Simulation summary

compound  symmetry  system  method  ordering energy from a machine-learning potential, with cells relaxed by the potential rather than by DFT [meV atom⁻¹]
chalcopyrite ZnGeP2  -  pair: Ge Zn  a learned potential, in random cells that it relaxed and DFT didn't  107
Hf2AlC MAX phase  P63/mmc  pair: Al Hf  a learned potential, in random cells that it relaxed and DFT didn't  415
stannite Cu2ZnGeS4  #121  pair: Cu Zn  a learned potential, in random cells that it relaxed and DFT didn't  16
Mg1 Te2 Zn1  #115  pair: Mg Zn  a learned potential, in random cells that it relaxed and DFT didn't  -4